DFT results

Crystal & Space group & Method & Remark & net magnetization [μB/atom] \\
\hline
orthorhombic PdSr$_{2}$ & Pnma & r²SCAN & - & 0.0 \\
trigonal La$_{2}$CH$_{2}$ & P-3m1 & r²SCAN & - & 0.0 \\
cubic Nb$_{3}$ScC$_{4}$ & Pm-3m & r²SCAN & - & 0.0 \\
tetragonal VNbZr$_{2}$Sb$_{2}$ & P-4m2 & r²SCAN & - & 0.0 \\
Ba2SeCl2 & I4/mmm & r2SCAN+rVV10 & - & 0.0 \\
tetragonal CdNa$_{2}$Se$_{2}$ & I-42d & r2SCAN+rVV10 & - & 0.0 \\
LiAgV2O6 & R3 & r2SCAN+D4 & - & 0.0 \\
tetragonal Li$_{2}$BeSiO$_{4}$ (lithium beryllium silicate) & I-42m & r²SCAN & - & 0.0 \\
cubic InYbLi$_{2}$ & Fm-3m & r²SCAN & the magnetic order is undecided & 0.0 \\
irarsite (IrAsS) & P2$_{1}$3 & r²SCAN & - & 0.0 \\
K2LuF5 & Cmcm & r2SCAN+rVV10 & - & 0.0 \\
monoclinic NbTaO$_{4}$Br$_{2}$ & P2$_{1}$/m & r2SCAN+rVV10 & - & 0.0 \\
rhombohedral SrSiH$_{6}$ & R-3m & rev-vdW-DF2 & - & 0.0 \\
LiSrGa3 & R-3m & r²SCAN & - & 0.0 \\
Zr(OH)2F2·5H2O & P-1 & r2SCAN+rVV10 & - & 0.0 \\
cubic Sn$_{2}$BaRaO$_{6}$ & Fm-3m & r²SCAN & - & 0.0 \\
triclinic Ga$_{3}$AlSn$_{4}$O$_{16}$B$_{4}$ & P-1 & r²SCAN & - & 0.0 \\
trigonal BiLi$_{2}$Se$_{2}$Br & P-3m1 & r²SCAN & - & 0.0 \\
Na3HS & Cmcm & rev-vdW-DF2 & - & 0.0 \\
orthorhombic HfCsF$_{5}$ & Cmm2 & r²SCAN & - & 0.0 \\
Mg5CdTe2O12 & P1 & r²SCAN & - & 0.0 \\
KHg3 & Pm-3m & r²SCAN & - & 0.0 \\
Li2PtGe & F-43m & r²SCAN & - & 0.0 \\
tetragonal RhBa$_{2}$Ge & P4/nmm & r²SCAN & - & 0.1 \\
hexagonal KAs$_{4}$O$_{6}$Br & P6/mmm & vdW-DF-cx & - & 0.0 \\
rhombohedral CuBiBr & R-3m & r2SCAN+rVV10 & - & 0.0 \\
triclinic Li$_{2}$BF$_{5}$ & P-1 & r²SCAN & - & 0.0 \\
monoclinic ZrSb$_{2}$S$_{5}$ & C2/m & r2SCAN+rVV10 & - & 0.0 \\
HfPtZn & Cmcm & r²SCAN & - & 0.0 \\
cubic Be$_{4}$NiTi & F-43m & r²SCAN & - & 0.3 \\
orthorhombic HgSO$_{4}$ (mercuric sulfate) & Pmn2$_{1}$ & r2SCAN+rVV10 & - & 0.0 \\
Ga2O3 & R3m & r2SCAN+rVV10 & - & 0.0 \\